Simulation summary

- Sr3ScTa2O9 (P-3m1, trigonal): DFT (r2SCAN) cell volume per atom 13 Å^3/atom